With HISS, we obtain for the (Al_Si–V_C) defect complex in 4H-SiC in P63mc, no. 186 (on the hexagonal site of C and the quasi-cubic site of Si, net spin 1 μB at charge 0 and 0 μB at charge -1) (remark: the spin is unsure; such values missed their lab check) an energy released on relaxing charge state 0 from the equilibrium geometry of charge state -1 to its own of 0.66 eV, a mean number of phonons emitted (Huang–Rhys factor) on relaxing in charge state 0 from the charge -1 geometry of 16, an effective vibrational quantum ħΩ at charge 0 along the generalized coordinate Q between charge states 0 and -1 of 37 meV, an energy released on relaxing charge state -1 from the equilibrium geometry of charge state 0 to its own of 0.53 eV, a mean number of phonons emitted (Huang–Rhys factor) on relaxing in charge state -1 from the charge 0 geometry of 12 and an effective vibrational quantum ħΩ at charge -1 along the generalized coordinate Q between charge states 0 and -1 of 38 meV.
With G₀W₀@r2SCAN + r2SCAN relaxation energies, we obtain for P_i in rhombohedral BaTiO3 (remark: a lower state may be missing; an unsure finite-size correction; the host's gap is unsure; not converged with the cell's size; not checked against measurements) a transition level (5+/3+) above E_v of 1.39 eV.
Calculations on an O atom (bonded to 2 In and 1 Ga; 3.15 Å from the defect) at an O vacancy (charge +2; the missing O was bonded to 1 In and 2 Ga; nearest metals Ga at 2.0 Å, In at 2.6 Å, Zn at 2.8 Å, Ga at 2.8 Å and Ga at 3.2 Å) in amorphous InGaZnO4 with a low mass density of 5.24 g cm⁻³ with DFT (r2SCAN) (remark: not checked against measurements; a learned potential made the glass; includes a lasting rearrangement of the glass; without the cell's charged background, about 0.2 eV higher per unit of positive charge; with the core hole its sign may differ) yield an initial-state O 1s core-level binding energy shift relative to the O average in the defect-free film of -0.33 eV and an initial-state contribution to the O 1s binding energy shift, referenced to the same atom with no defect present of -0.01 eV.
With RPBE//rev-vdW-DF2, we obtain for the reaction Ir(cyclo[CCH2CH2CHCHCH2CH2CH])(EtCp)* → Ir(EtCp)* + cyclo[CCH2CH2CHCHCH2CH2CH]* on Si-terminated IrSi(011) (axes b < a < c) (remark: the barrier may be far too high, as the path may not begin at the reactant's lowest pose) an activation barrier relative to the adsorbed reactant of 1.23 eV.
Calculations on randomly distributed substitutional Rh on Mo sites in cubic Mo in Im-3m, no. 229 (3.0 per 100 lattice sites, atoms at rest, averaged over directions) with PBEsol + Kubo-Greenwood yield a ρ_res of 15.5 μΩ·cm and a concentration-normalised residual resistivity of the defects of 5.2 μΩ cm per % of sites.
Calculations on substitutional C on the O site plus added H near the a-SiO2/a-InGaZnO4 heterointerface (interface model 2) (1.9 Å into the amorphous InGaZnO4 from interface 1) with hybrid DFT (HSE06) (remark: one site in one model; its depth differs with its charge) yield an integrated spin density in charge state +3 of 0.00 Bohr magnetons.
Calculations on the gas-phase reaction WCl2I3 + HI → WClI4 + HCl with PW6B95-D3(BJ)//ωB97X-D3(BJ) (remark: the same calculation in ωB97M-V missed its lab check on activation energies; strong spin-orbit coupling is left out) yield an activation enthalpy ΔH‡ at 298 K for the doublet pathway from isolated reactants of 13.6 kJ mol⁻¹.
Calculations on an As vacancy near the heterointerface of In0.5Al0.5As grown pseudomorphically on In0.5Ga0.5As(001) (9.5 Å into the In0.5Ga0.5As from interface 2, at a site bonded to 2 Ga + 2 In) with TASK (remark: one site in one model; one charge is only metastable; the same calculation in HSE06 missed its lab check) yield a (+3/+2) charge transition level above the VBM of In0.5Ga0.5As of -0.26 eV, a (+3/+1) charge transition level above the VBM of In0.5Ga0.5As of -0.52 eV and a (+2/+1) charge transition level above the VBM of In0.5Ga0.5As of -0.78 eV.
Calculations on a C atom (in C10H16, which has no bond to the surface; bonded to 3 C; one of 4 alike) of reacted Sr(C5Me5)2 (split into C10H15Sr (on O) and C10H16 (with H from the slab, with no bond to the surface)) on α-cristobalite SiO2(101) with 4.9 single silanols per nm² (coverage 0.61 per nm²) with PBEsol ΔSCF on r2SCAN+rVV10 geometries (remark: not checked against measurements; other products may be lower) yield a core-level C 1s binding-energy shift (relative to C bonded to 3 C and Sr in gaseous Sr(C5Me5)2) of 0.72 eV.
With r2SCAN+rVV10//rev-vdW-DF2, we obtain for the dissociative step HfCl → Hf + Cl with all species adsorbed on Hf/N-terminated HfN(100) (remark: this method puts whole depositions too far uphill) a reaction energy with each species adsorbed separately of 0.54 eV.
With r2SCAN molecular dynamics, we obtain for one impact of a neutral 25 eV Ar atom on hydroxylated monoclinic HfO2(001), with 7.6 bridging OH per nm², after adding 7.6 HF per nm² (incident along the normal, aimed at a point 0.1 Å from the highest Hf atom, on a line that passes 0.70 Å from F at the top and 1.99 Å from H at the top, slab at 0 K) (remark: not checked against measurements; the total energy wasn't well conserved; one trajectory, not a mean) a kinetic energy of the scattered Ar of 3.04 eV, a scattered Ar energy normalized to its incident energy of 12.2 %, a kinetic energy of the HF ejected from the front of 2.03 eV, a rotational and vibrational kinetic energy of the HF ejected from the front (as it comes clear) of 0.28 eV, a kinetic energy of the H2O ejected from the front of 0.45 eV and a rotational and vibrational kinetic energy of the H2O ejected from the front (as it comes clear) of 0.04 eV.
With G0W0@ωB97X-D3(BJ)//ωB97X-D3(BJ), we obtain for gaseous Si(OH)(OtBu)3 (name: tris(tert-butoxy)(hydroxy)silane) an electron binding energy of occupied level 1, numbered downward from the highest with degenerate levels taken together of 10.2 eV, an electron binding energy of occupied level 2, numbered downward from the highest with degenerate levels taken together of 10.7 eV, an electron binding energy of occupied level 3, numbered downward from the highest with degenerate levels taken together of 10.9 eV, an electron binding energy of occupied level 4, numbered downward from the highest with degenerate levels taken together of 11.2 eV, an electron binding energy of occupied level 5, numbered downward from the highest with degenerate levels taken together of 12.1 eV and an electron binding energy of occupied level 6, numbered downward from the highest with degenerate levels taken together of 12.4 eV.